Compound; Symmetry; System; Method; Remark; Result
electron-attachment-induced cleavage of vapor-phase IrO2Br into neutral IrOBr and the atomic oxygen anion; -; -; PBE0-D3(BJ)//ωB97X-D3(BJ); not checked against measurements; thermochemical threshold Eth(0 K) 3.53 eV
oxygen vacancy in an O-rich Mo(110)/m-HfO2(010)/Mo(110) stack (5.6 additional O per nm²); -; 1.9 Å from the electrode's outer plane at interface 1, at a site bonded to 2 Hf + 1 Mo, 9.4×10¹³ per cm²; LAK; "one site in one model; not checked against measurements"; "E_form (EF = electrode Fermi level, μ referenced to molecular O2) 4.81 eV; O scavenging energy with the electrode interior taking up this site's O interstitially (negative = energy gain) 4.15 eV; segregation energy of this site's O to the nearer interface (negative = segregation favored) 1.00 eV"
wurtzite Al0.75Sc0.25N with B on 8.33% of the cation sites; -; (0001) film at -3% biaxial strain, one quasi-random Al32Sc12B4N48 cell, uniform polarization reversal through the layered hexagonal structure; r2SCAN+rVV10; not checked against measurements; "energy barrier for polarization reversal 344.3 meV per formula unit; ΔE between final and initial polarization states, E_final − E_initial, with dopants kept on their original sites -7.2 meV per formula unit"
gaseous SnCl3Br⁻; -; doublet, anion of: bromotrichlorotin; ωB97X-D3(BJ); -; "shortest Sn–Cl bond length (central atom to ligand) 2.385 Å; longest Sn–Cl distance from the central atom to a ligand 2.479 Å; Sn–Br interatomic distance 2.669 Å; Br-Sn-Cl bond angle (min.) 101 deg; θ_max(Br–Sn–Cl) 147 deg; Cl–Sn–Cl angle 100 deg"
2H-WSe2; -; Rh on the W site; G0W0 from r2SCAN + r2SCAN+rVV10 relaxation energies; "less sure for a partly filled d or f shell; not converged with the cell's size; not checked against measurements"; "(0/+) charge transition level above the VBM 0.49 eV; (-/0) charge transition level above the VBM 0.82 eV"
W3O8; #55; -; r2SCAN+rVV10//rev-vdW-DF2; not checked against measurements; harmonic formation enthalpy at 298 K relative to solid W and gaseous O2 at 1 bar -2.274 eV/atom
ZrO2 (Pca2₁); -; (001) film at +3% biaxial strain, uniform polarization reversal with oxygen crossing the cation planes, through Pbcm; r2SCAN; not checked against measurements; "energy barrier for polarization reversal 168.4 meV per formula unit; Psp (half the switching charge along c) 75.9 μC/cm2"
decomposition of adsorbed CCHCCHCC to adsorbed CCHCC and adsorbed CHC on the Ru(10-15) surface; -; -; r2SCAN+rVV10//rev-vdW-DF2; the same calculation in rev-vdW-DF2 missed its lab check; reaction barrier measured from the adsorbed reactant 0.97 eV
the reaction Mo(CH3)* → Mo* + CH3* on Mo(110); -; -; harmonic transition-state theory on rev-vdW-DF2; this method missed its lab check on barriers; "log10 of the forward rate constant in s⁻¹ at 200 °C 11.8; log10 of the forward rate constant in s⁻¹ at 300 °C 11.9; log10 of the forward rate constant in s⁻¹ at 400 °C 12.0; log10(k_rev/s⁻¹) at 300 °C, per site at unit coverages 8.2"
4H-SiC; #186; H–C complex (H_i–C_Si), 4H polytype, charge +1, on the Si site with 4 C at 1.88 to 1.89 Å, atom: Si with 4 C at 1.87 to 1.98 Å, 3.1 Å from the defect; r2SCAN ΔSCF; "such values missed their lab check; the frozen core may make Si's shifts 10 to 20% too large"; "Si 2p binding energy shift with respect to the corresponding site in the pristine bulk 0.55 eV; Si 2p core-level shift with respect to the site-averaged pristine bulk value 0.53 eV; initial-state contribution to the Si 2p core-level shift relative to the same site in the perfect crystal 0.59 eV; final-state contribution to the Si 2p core-level shift relative to the same site in the perfect crystal -0.04 eV"
aqueous conversion of C8H5O4⁻ (singlet, protonated at carboxyl O) to C8H5O4⁻ (singlet, closed by a hydrogen bond from an acidic OH to another of its oxygens, protonated at carboxyl O); -; ligand, in any protonation state: phthalate; ωB97M-V/SMD//B3LYP-D4 with 12 explicit outer waters and a learned potential's vibrations; "not checked against measurements; unsure by about 10 kJ/mol"; change in standard Gibbs free energy at 25 °C 2.0 kJ mol⁻¹
Nb(NMe2)5 adsorbed on hydroxylated α-Al2O3(0001), with 15.3 bridging OH per nm²; -; coverage 0.73 per nm², intact; r2SCAN+rVV10; -; shortest nonbonded C···H distance between adsorbate C and surface H 2.46 Å
electron-induced loss of a singly charged hydrogen cation from gas-phase B2(OH)4 leaving neutral HOB(OH)B(O)OH and 2 free electrons; -; parent molecule: tetrahydroxydiboron; B2GP-PLYP-D3(BJ)//ωB97X-D3(BJ); not checked against measurements; thermochemical threshold Eth(0 K) 18.15 eV
Al; #225; cleavage along a (111) plane doped with Cu at Al sites, 3.63 Cu per nm² or 1 per 4 primitive cells of the plane, neutral cell, cut between atomic planes 2.30 Å apart; r2SCAN; -; "tensile stress across the cleavage plane when rigidly opened by 0.25 Å 11.6 GPa; tensile stress across the cleavage plane when rigidly opened by 0.45 Å 14.4 GPa; tensile stress across the cleavage plane when rigidly opened by 0.5 Å 14.5 GPa; tensile stress across the cleavage plane when rigidly opened by 0.65 Å 13.8 GPa; tensile stress across the cleavage plane when rigidly opened by 0.9 Å 11.1 GPa; tensile stress across the cleavage plane when rigidly opened by 1.4 Å 6.18 GPa"
[SbF2(OH)(H2O)2] in aqueous solution; -; distorted square pyramidal, singlet; B3LYP-D4/C-PCM with no outer waters; -; highest harmonic vibrational frequency 3833 cm^-1
amorphous 4:2:3 indium-gallium-zinc oxide; -; "O atom (bonded to 1 Ga and 2 Zn; 3.32 Å from the defect) at an O vacancy (charge +2; the missing O was bonded to 1 Ga and 2 Zn; nearest metals Zn at 2.0 Å, Ga at 2.1 Å, Zn at 2.3 Å, In at 3.5 Å and Ga at 3.6 Å)"; LAK on r2SCAN geometries; "such values missed their lab check; a learned potential made the glass"; NQCC C_Q for ¹⁷O 5.61 MHz
bare bixbyite In2O3(111); -; "C atom (in C3H9Si; bonded to 3 H and Si; C-Si 1.88 Å) of the adsorbed product of the step SiMe3(NMe2) → SiMe3* + NMe2*, coverage 0.56 per nm²"; HSE06 ΔSCF on r2SCAN+rVV10 geometries; "its lab check passed, but had no case like this; the product may have lower forms"; C 1s XPS binding energy referred to the vacuum level of the surface before adsorption and calibrated to a single measured peak 289.60 eV
amorphous 4:1:1 indium-gallium-zinc oxide; -; "O atom (bonded to 2 In, 1 Ga and 1 Zn; 3.51 Å from the defect) at interstitial H (charge -1; as a hydroxyl; nearest metals In at 2.3 Å, Zn at 2.4 Å, In at 2.6 Å, In at 2.7 Å and In at 3.4 Å)"; HSE06 on r2SCAN geometries; "such values missed their lab check; a learned potential made the glass; it may ionize in a larger cell; metals trap two of the electrons, and in HSE06 such forms are almost never as stable as charge +1; includes a lasting rearrangement of the glass"; NQCC C_Q for ¹⁷O 3.14 MHz
CH3CO adsorbed on Ir(111) precovered with 7.8 CO per nm²; -; 1.03 nm² cell; RPBE//rev-vdW-DF2; "the same calculation in rev-vdW-DF2 missed its lab check on clean surfaces; the layer rearranges into a higher form than its reference, and a lower one may exist"; "formation energy E_f with respect to gaseous CH4, H2O and H2 3.15 eV; ΔΔE_ads vs. clean surface (positive = weaker binding) 0.93 eV"
gas-phase dissociative electron attachment e⁻ + P(NMe2)2 → P(NMe2)⁻ + NMe2; -; -; r2SCAN-D4//ωB97X-D3(BJ); not checked against measurements; thermochemical threshold Eth(0 K) 1.95 eV
the aqueous equilibrium [Ce(HSO4)(H2O)7]²⁺ ⇌ [Ce(SO4)(H2O)7]⁺ + H⁺; -; ligand, in any protonation state: sulfate; PBE0-D3(BJ)/SMD//B3LYP-D4 with 12 explicit outer waters; "the same calculation in ωB97M-V/SMD missed its lab check; the method's mean absolute error on like measurements is 2.2 log units"; acid ionization constant (pK_a) at 25 °C -2.1
the aqueous cleavage of the B-F bond of [BF3-F]⁻ by water; -; 3 further explicit waters, in pure water, direct path with no adduct; B3LYP-D4/C-PCM; this method missed its lab check; increase in Gibbs energy at 25 °C across the pair of points setting the barrier in ωB97M-V 137.2 kJ mol⁻¹
surface reaction CH2NC* → CHNC* + H* on the Si-terminated IrSi(011) surface (axes b < a < c); -; -; harmonic transition-state theory on RPBE//rev-vdW-DF2; -; "log10 of the forward rate constant in s⁻¹ at 200 °C 2.1; log10 of the forward rate constant in s⁻¹ at 300 °C 3.9; log10 of the forward rate constant in s⁻¹ at 400 °C 5.3; log10(k_rev/s⁻¹) at 300 °C, per site at unit coverages 8.4"
elementary step CH2CHCH2* → CH2CH* + CH2* on Si-terminated PtSi(011) (b < a < c setting); -; -; optB88-vdW//rev-vdW-DF2; the same calculation in rev-vdW-DF2 missed its lab check; reaction barrier measured from the adsorbed reactant 1.95 eV